Calculated properties

| Crystal | System | Theory | Remark | Log10 of the net rate per site in s⁻¹, ignoring competing reactions (150 °C) | Log10 of the net rate per site in s⁻¹, ignoring competing reactions (250 °C) | Log10 of the net rate per site in s⁻¹, ignoring competing reactions (350 °C) |
|---|---|---|---|---|---|---|
| amorphous HfO2 with 6.7 OH/nm² | reaction [C2H5O]* + Hf(MeCp)2Me(OMe) → Me* + [C2H5O]Hf(MeCp)2(OMe) (Hf(MeCp)2Me(OMe) = methoxo(methyl)bis(methylcyclopentadienyl)hafnium) at a full inhibitor layer of ethanol (bound by EtOH + OH* → C2H5O* + H2O; 5.9 per nm²), less one molecule per cell,, surface cell area 1.19 nm², p = 10 Pa | transition-state theory on ωB97M-V//r2SCAN+rVV10 | not checked against measurements; from a constrained structure, not a true saddle; one patch of a glass that a learned potential made; with estimated vibrations | -24.0 | -20.2 | -17.6 |